First-principles data

We ran r²SCAN+U on TlMnPuBr₆ (space group #163) and found that its mean net atomic charge of Tl from Bader analysis is 0.75 e, its mean net atomic charge of Mn from Bader analysis is 1.37 e, its mean net atomic charge of Pu from Bader analysis is 1.96 e and its mean net atomic charge of Br from Bader analysis is -0.68 e.
We ran r²SCAN+rVV10 on C₄₁H₃₅FeNP₂ (space group #1) and found that its mean net atomic charge of N from Bader analysis is -1.34 e, its mean net atomic charge of H from Bader analysis is 0.06 e, its mean net atomic charge of Fe from Bader analysis is 0.64 e, its mean net atomic charge of C from Bader analysis is -0.12 e and its mean net atomic charge of P from Bader analysis is 1.78 e.
When CuNi(SO4)2 (space group P21/c) is calculated with r²SCAN+U, the size of the Ni NMR quadrupolar coupling CQ is 10.6 MHz, the highest NQR transition frequency for Ni is 5.53 MHz, the electric field gradient (EFG) Vzz at sulfur nuclei is -1.69 ×10²¹ V/m², the quadrupole asymmetry parameter for sulfur is 0.86, the size of the S NMR quadrupolar coupling CQ is 2.83 MHz and the highest NQR transition frequency for S is 1.58 MHz.
We ran r²SCAN on Li2B2Se5 (space group C2/c) and found that its size of the B NMR quadrupolar coupling CQ is 0.215 MHz and its highest NQR transition frequency for B is 0.116 MHz.
When YRh6In5 (space group Cmmm) is calculated with r²SCAN, the Fermi-level density of states is 0.34 per eV per atom.
When Sr2Sc2Ge2O (space group I4/mmm) is calculated with r²SCAN, the mean net atomic charge of Sr from Bader analysis is 1.34 e, the mean net atomic charge of Sc from Bader analysis is 1.61 e, the mean net atomic charge of Ge from Bader analysis is -2.20 e and the mean net atomic charge of O from Bader analysis is -1.50 e.
We ran r²SCAN on Sr₅LaMg₆ (space group #71) and found that its shortest La–Mg bond length is 3.48 Å and its shortest Sr–Mg bond length is 3.55 Å.
When Sr₂IrCuN (space group #123) is calculated with r²SCAN, the mean atomic volume is 21.7 Å³/atom.
We ran r²SCAN+rVV10 on Cs₃Nb₂Cl₉ (space group #194) and found that its occupation n_5p per Cs atom is 6.0, its mean energy of the filled cesium 5p states measured from the valence band edge is -8.37 eV, its occupation n_4d per Nb atom is 3.8, its occupation n_3p per Cl atom is 5.5 and its mean energy of the filled chlorine 3p states measured from the valence band edge is -4.03 eV.
We ran r²SCAN on NaInGe₂O₆ pyroxene and found that its shortest Ge–O bond length is 1.72 Å, its shortest In–O bond length is 2.09 Å and its shortest Na–O bond length is 2.43 Å.
We ran r²SCAN on BeP₂ (space group #92) and found that its mean net atomic charge of Be from Bader analysis is 1.59 e and its mean net atomic charge of P from Bader analysis is -0.80 e.
When Na2AgF6 (space group P21/c) is calculated with r²SCAN, the elastic constant C44 is 15.1 GPa, the elastic constant C55 is 15.0 GPa, the elastic constant C66 is 13.0 GPa, the elastic constant C15 is -0.6 GPa, the elastic constant C25 is 0.5 GPa and the elastic constant C35 is 3.1 GPa.
We ran r²SCAN on BaCuInP₂ (space group #12) and found that its rate of change of the band gap with pressure is 15.0 meV/GPa, its calculated bandgap volume deformation potential αV is -0.78 eV, its calculated aV (lowest direct gap) is -2.22 eV and its bulk modulus B is 51.9 GPa.
When A15 V3Pd (space group Pm-3n) is calculated with r²SCAN, the interband part of Im ε(ω) at a photon energy of 3 eV is 17 and the interband part of Im ε(ω) at a photon energy of 5 eV is 8.6.
When Pd₃Bi₂P (space group #63) is calculated with r²SCAN, the reflectance at 450 nm is 59 %, the reflectance at 550 nm is 63 %, the reflectance at 633 nm is 60 % and the reflectance at 650 nm is 60 %.
When Sc₂HfZn₆ (space group #191) is calculated with r²SCAN, the optical dielectric constant (real part, 633 nm) is -5.3 and the ε″(633 nm) is 13.
We ran r²SCAN+rVV10 shifted to the HSE06 gap on Rb4Sm3PuS8 (space group R-3m) and found that its refractive index n (λ → ∞) is 2.11, its electronic contribution to the dielectric constant is 4.44, its refractive index at a wavelength of 589 nm is 2.20, its long-wavelength birefringence is 0.123, its birefringence at 589 nm is 0.167 and its direct absorption onset at α = 1 μm⁻¹ is 2.67 eV.
We ran r²SCAN on La₂Rh₃ZnSb₄ (space group #115) and found that its average interband dielectric loss factor ε″ over the 800–2500 nm band is 23.
We ran r²SCAN+U on LuNiF₆ (space group #12) and found that its average QTAIM atomic volume of Lu is 12.0 Å^3, its average QTAIM atomic volume of Ni is 6.9 Å^3 and its average QTAIM atomic volume of F is 15.4 Å^3.
When Tl3BrCl2 (space group Immm) is calculated with r²SCAN+rVV10, the rate of change of the band gap with pressure is -168 meV/GPa, the calculated bandgap volume deformation potential αV is 3.98 eV, the calculated aV (lowest direct gap) is 3.96 eV and the bulk modulus B is 23.7 GPa.
We ran HSE on CoGaIO₆ (space group #163) and found that its calculated energy gap is 3.05 eV.
When Ca₂MgPd₂ (space group #71) is calculated with r²SCAN, the optical dielectric constant (real part, 633 nm) is -7.4 and the ε″(633 nm) is 8.6.
We ran r²SCAN on LaIr4Ga (space group P6/mmm) and found that its mean net atomic charge of La from Bader analysis is 1.69 e, its mean net atomic charge of Ir from Bader analysis is -0.54 e and its mean net atomic charge of Ga from Bader analysis is 0.49 e.
We ran r²SCAN on Hf₂Nb₂Rh (space group #139) and found that its interband part of Im ε(ω) at a photon energy of 3 eV is 16 and its interband part of Im ε(ω) at a photon energy of 5 eV is 13.
When Y₄GeBiTe₂ (space group #10) is calculated with r²SCAN+rVV10, the optical dielectric constant (real part, 633 nm) is 9.1 and the ε″(633 nm) is 11.
We ran r²SCAN on ThAl₂ (space group #227) and found that its optical dielectric constant (real part, 633 nm) is -11 and its ε″(633 nm) is 33.
We ran r²SCAN on Ti3NbC2 (space group R-3m) and found that its interband part of Im ε(ω) at a photon energy of 0.5 eV is 34, its interband part of Im ε(ω) at a photon energy of 0.75 eV is 27, its interband part of Im ε(ω) at a photon energy of 1 eV is 29, its interband part of Im ε(ω) at a photon energy of 1.25 eV is 25, its interband part of Im ε(ω) at a photon energy of 1.5 eV is 25 and its interband part of Im ε(ω) at a photon energy of 2 eV is 18.
When Sr₂ScMoO₆ (space group #14) is calculated with r²SCAN+U, the T_Curie is 20 K, the magnetic ordering temperature in the mean-field approximation is 32 K, the Weiss constant θ is 32 K, the magnon bandwidth is 47 meV, the magnon stiffness constant D is 49 meV Å² and the exchange stiffness coefficient is 0.15 pJ/m.
When KMgInAs₂ (space group #12) is calculated with r²SCAN+rVV10, the mean net atomic charge of K from Bader analysis is 0.81 e, the mean net atomic charge of Mg from Bader analysis is 1.60 e, the mean net atomic charge of In from Bader analysis is 0.68 e and the mean net atomic charge of As from Bader analysis is -1.54 e.
We ran r²SCAN+rVV10 on CuGa2Se3Br (space group Cm) and found that its conduction-band density-of-states effective mass is 0.20 mₑ, its NC (300 K) is 2.3e+18 per cm³, its energy offset of the second conduction band from the first is 0.44 eV, its hole effective mass mh* is 0.78 mₑ, its hole density-of-states effective mass is 2.3 mₑ and its effective density of states in the valence band at 300 K is 8.8e+19 per cm³.
When Sc3MnAl3Ge2 (space group P-62m) is calculated with r²SCAN, the plasma energy ħω_p is 1.97 eV, the rms Fermi velocity ⟨v_F²⟩^(1/2) is 2.19 ×10⁵ m/s, the electrical resistivity times electron MFP is 30.8 ×10⁻¹⁶ Ω m², the ħω_p,min is 1.74 eV, the max. plasma freq. is 2.37 eV and the figure of merit ρλ along the optimal transport axis is 22.9 ×10⁻¹⁶ Ω m².
We ran r²SCAN+U on SrAg₂MnV₂O₈ (space group #15) and found that its average QTAIM atomic volume of Ag is 18.3 Å^3, its average QTAIM atomic volume of Sr is 17.1 Å^3, its average QTAIM atomic volume of Mn is 9.4 Å^3, its average QTAIM atomic volume of V is 7.2 Å^3 and its average QTAIM atomic volume of O is 13.9 Å^3.